DFT results

SevenNet-0 (machine-learned potential) gives Nb$_\text{Ti}$ in rhombohedral Hf$_{2}$Ti$_{2}$C$_{3}$N (R$\bar{3}$m) (1 in every 8 substituted) a substitution energy of 0.38 eV.

r²SCAN+D3(BJ)-ATM gives Sn$_\text{Ga}$ in a sheet of GaTeCl (1 in every 12 substituted) (remark: doubtful: it includes the strain energy of another functional's geometry) a substitution energy of 1.41 eV.

DFT (PBE) predicts that Br$_\text{Cl}$ in trigonal lithium chloride (LiCl) (P3m1) (1 in every 18 substituted) has a substitution energy of 0.48 eV.

DFT (PBE) predicts that Sb substituting for Mg in MgGaAlO4 (Imma) (1 in 4) has a substitution energy of 7.05 eV.

revPBE gives Cl$_\text{O}$ (site 2 of 4) in tetragonal K$_{3}$Ta$_{2}$NbO$_{9}$ (P4/mmm) (1 in every 36 substituted) a substitution energy of 2.93 eV.

DFT (PBEsol) predicts that F$_\text{O}$ (2-fold site) in tetragonal BiSi$_{2}$NbO$_{8}$ (I$\bar{4}$m2) (1 in every 24 substituted) (remark: doubtful) has a substitution energy of 0.44 eV.

PET-OMat-S (machine-learned potential) gives Al$_\text{Ge}$ in orthorhombic Sr$_{2}$Ni$_{2}$SiGe (Pmm2) (1 in every 4 substituted) a substitution energy of 0.83 eV.

DFT (PBEsol) predicts that Ga$_\text{Mg}$ in B4 magnesia (1 in every 18 substituted) has a substitution energy of 3.05 eV.

SevenNet-l3i5 (machine-learned potential) gives Ag$_\text{Cd}$ in trigonal PbCdSSe (P3m1) (1 in every 9 substituted) (remark: doubtful: it includes the strain energy of another functional's geometry) a substitution energy of 0.97 eV.

DFT (PBEsol) predicts that In$_\text{Ti}$ (site 1 of 2) in orthorhombic HfTi$_{3}$O$_{8}$ (C222) (1 in every 9 substituted) has a substitution energy of 7.02 eV.

MACE-MPA-0 (machine-learned potential) gives Pb$_\text{Al}$ in tetragonal Ga$_{3}$AlSb$_{2}$As$_{2}$ (P$\bar{4}$m2) (1 in every 4 substituted) a substitution energy of 0.98 eV.

DFT (LDA) predicts that Te substituting for S in ZrS (P4/nmm) (1 in 16) has a substitution energy of 2.45 eV.